Calculated properties

compound & symmetry & system & method & remark & calculated E$_{g}$(surface) [eV] \\
\hline
Ba1 Sr5 Te6 & C2/m & (10-1) facet, top layer Ba1 Sr5 Te6, then Ba1 Sr5 Te6 & r2SCAN+rVV10 & - & 2.04 \\
Cl1 Pr1 Te1 & P4/nmm & (111) facet, top layer Pr, then Te & r2SCAN+rVV10 & 4f levels left out & 0.73 \\
ScTiSbO6 & P-31c & (10-12) surface, ending in 2 O over 2 O and TiSb & r2SCAN meta-GGA & - & 2.87 \\
Ba1 O4 Y2 & Pnma & (001) facet, top layer O, then O and Ba & r2SCAN meta-GGA & - & 3.31 \\